First-principles data

- Cl1 N1 Zr1 in R-3m, 2D slab, 1 layer: r2SCAN+D3(BJ) mean distance to the nearest neighbour 2.338 Å, height between the outermost atoms 6.233 Å, lattice constant a 3.604 Å
- Mo2 Ti1 (010) in Fmmm, 4.6 Å film: PBE mean distance to the nearest neighbour 2.562 Å, distance between the film's outermost nuclei 2.320 Å, shortest distance between two atoms 2.501 Å
- Mg4CdO5 in Immm, (010) surface, 8.6 Å film: LDA mean distance to the nearest neighbour 2.100 Å, distance between the film's outermost nuclei 6.852 Å, shortest distance between two atoms 2.041 Å
- O2 Si1 (110) in I-4, 6.3 Å film: PBE mean distance to the nearest neighbour 1.588 Å, distance between the film's outermost nuclei 5.788 Å, shortest distance between two atoms 1.523 Å
- C1 Hf2 O1 (10-10) in R-3m, 4.7 Å film: PBE mean distance to the nearest neighbour 2.129 Å, distance between the film's outermost nuclei 4.420 Å, shortest distance between two atoms 1.977 Å
- Ag1 Ca1 (001) in Cmcm, 9.4 Å film: PBE mean distance to the nearest neighbour 2.999 Å, distance between the film's outermost nuclei 6.864 Å, shortest distance between two atoms 2.866 Å
- ordered Mg0.5Zn0.5Se (11-20) in R3m, 6.2 Å film: PBE mean distance to the nearest neighbour 2.462 Å, distance between the film's outermost nuclei 4.509 Å, shortest distance between two atoms 2.401 Å
- FeB-type YNi (010), 6.1 Å film: PBEsol mean distance to the nearest neighbour 2.579 Å, distance between the film's outermost nuclei 3.959 Å, shortest distance between two atoms 2.398 Å
- Na2 S1 (001) in Pnma, 16.6 Å film: PBEsol mean distance to the nearest neighbour 2.728 Å, distance between the film's outermost nuclei 15.01 Å, shortest distance between two atoms 2.642 Å
- Al3 Cu2 (0001) in P-3m1, 5.0 Å film: PBEsol mean distance to the nearest neighbour 2.486 Å, distance between the film's outermost nuclei 3.338 Å, shortest distance between two atoms 2.472 Å
- YGe3 in Cmcm, (001) surface, 9.7 Å film: r2SCAN mean distance to the nearest neighbour 2.600 Å, distance between the film's outermost nuclei 8.119 Å, shortest distance between two atoms 2.451 Å
- Ca1 O6 V2 (010) in C2/m, 5.5 Å film: PBE mean distance to the nearest neighbour 1.764 Å, distance between the film's outermost nuclei 5.326 Å, shortest distance between two atoms 1.645 Å